First-principles data

At the HSE06 level, a complex of a Cu interstitial and Sn on the Hf site in monoclinic HfO2 [P21/c] (remark: some electrons of Sn_Hf–Cu_i(-3) may be the host's own; the host may rearrange around Sn_Hf–Cu_i(-3); shallow levels aren't counted) shows a lowest charge at which the defect is stable of -3 e.

At the HSE06 level, a complex of Mg on the Si site and Al on the Si site in low quartz (SiO2) (remark: Al_Si–Mg_Si(-3) may not be converged; shallow levels aren't counted) shows a lowest charge at which the defect is stable of -3 e.

At the HSE06 level, La on Zr's site next to N on O's site in monoclinic ZrO2 [P21/c] (remark: shallow levels aren't counted) shows a lowest charge at which the defect is stable of -2 e.